* rutile (titanium(IV) oxide), rhenium atom occupying a titanium lattice site (ReTi), charge 0, spin 3/2, about D2h symmetry, nucleus: O with 2 Ti at 1.95 Å and 1 Re at 2.00 Å, 2.0 Å from the atom with the most spin, mean of 2 alike: HSE principal ¹⁷O hyperfine value (smallest in size) 1.19 MHz, principal ¹⁷O hyperfine value (middle in size) 1.27 MHz, principal ¹⁷O hyperfine value (largest in size) 5.19 MHz, core-polarization part of the isotropic ¹⁷O hyperfine coupling 1.09 MHz
* monoclinic hafnium(IV) oxide, lithium at an interstitial site neighboring a titanium atom occupying a hafnium lattice site (Li$_{i}$–Ti$_{Hf}$), charge -1, spin 1, about C1 symmetry, nucleus: O with 1 Li at 2.14 Å, 3 Hf at 2.16 to 2.22 Å and 1 Ti at 2.29 Å, 2.29 Å from the atom with the most spin: HSE principal ¹⁷O hyperfine value (smallest in size) -0.52 MHz, principal ¹⁷O hyperfine value (middle in size) 1.26 MHz, principal ¹⁷O hyperfine value (largest in size) 2.46 MHz, core-polarization part of the isotropic ¹⁷O hyperfine coupling 0.28 MHz
* B4 zinc monoxide, sulfur atom occupying an oxygen lattice site neighboring a nitrogen atom occupying an oxygen lattice site (SO–NO), charge 0, spin 1/2, about Cs symmetry, nucleus: O with 4 Zn at 1.97 to 1.99 Å, 3.13 Å from the atom with the most spin, mean of 2 alike: HSE principal ¹⁷O hyperfine value (smallest in size) -4.53 MHz, principal ¹⁷O hyperfine value (middle in size) -4.63 MHz, principal ¹⁷O hyperfine value (largest in size) -19.3 MHz, core-polarization part of the isotropic ¹⁷O hyperfine coupling 4.02 MHz
* α-aluminum(III) oxide (R$\bar{3}$c, rhombohedral), yttrium atom occupying an aluminum lattice site neighboring a carbon atom occupying an aluminum lattice site (YAl–CAl), charge 0, spin 1/2, about C1 symmetry, nucleus: O with 4 Al at 1.85 to 1.98 Å, 2.5 Å from the atom with the most spin: HSE principal ¹⁷O hyperfine value (smallest in size) -7.53 MHz, principal ¹⁷O hyperfine value (middle in size) -7.69 MHz, principal ¹⁷O hyperfine value (largest in size) -19.6 MHz, core-polarization part of the isotropic ¹⁷O hyperfine coupling 2.70 MHz
* hexagonal lanthanum sesquioxide, lanthanum vacancy neighboring a hafnium atom occupying a lanthanum lattice site (VLa–HfLa), charge -1, spin 1/2, about C1 symmetry, nucleus: O with 1 Hf at 2.09 Å, 1 O at 2.20 Å and 2 La at 2.41 to 2.56 Å, part of the defect, 2.2 Å from the atom with the most spin: HSE (remark: this charge is never the stable one; not fully relaxed) principal ¹⁷O hyperfine value (smallest in size) 2.87 MHz, principal ¹⁷O hyperfine value (middle in size) 4.22 MHz, principal ¹⁷O hyperfine value (largest in size) -215 MHz, core-polarization part of the isotropic ¹⁷O hyperfine coupling 63.3 MHz
* ordered Hf$_{0.5}$Zr$_{0.5}$O$_2$ (Pc, monoclinic), tantalum atom occupying a hafnium lattice site neighboring a carbon atom occupying an oxygen lattice site (TaHf–CO), polar orthorhombic phase, Hf and Zr in alternate (001) planes, charge 0, spin 1/2, on the O site with 2 Hf and 1 Zr at a mean 2.11 Å, about C1 symmetry, nucleus: O with 2 Hf at 2.05 to 2.15 Å and 1 Zr at 2.14 Å, 2.72 Å from the atom with the most spin: HSE (remark: this charge is never the stable one) principal ¹⁷O hyperfine value (smallest in size) -11.1 MHz, principal ¹⁷O hyperfine value (middle in size) -11.1 MHz, principal ¹⁷O hyperfine value (largest in size) -29.6 MHz, core-polarization part of the isotropic ¹⁷O hyperfine coupling 4.89 MHz
* low quartz (silicon(IV) oxide), potassium at an interstitial site neighboring a gallium atom occupying a silicon lattice site (K$_{i}$–Ga$_{Si}$), charge +1, spin 1/2, about C1 symmetry, nucleus: O with 1 Si at 1.69 Å and 1 Ga at 1.93 Å, with the most spin: HSE (remark: HSE06, which gave the structure, may spread the hole too far) principal ¹⁷O hyperfine value (smallest in size) 63.9 MHz, principal ¹⁷O hyperfine value (middle in size) 65.1 MHz, principal ¹⁷O hyperfine value (largest in size) -268 MHz, core-polarization part of the isotropic ¹⁷O hyperfine coupling 93.4 MHz
* monoclinic zirconium(IV) oxide (P2$_1$/c, monoclinic), silver atom occupying a zirconium lattice site (AgZr), charge -2, spin 1/2, about C1 symmetry, nucleus: O with 4 Zr at 2.12 to 2.28 Å, 4.49 Å from the atom with the most spin: HSE principal ¹⁷O hyperfine value (smallest in size) -1.98 MHz, principal ¹⁷O hyperfine value (middle in size) -2.03 MHz, principal ¹⁷O hyperfine value (largest in size) -7.67 MHz, core-polarization part of the isotropic ¹⁷O hyperfine coupling 1.45 MHz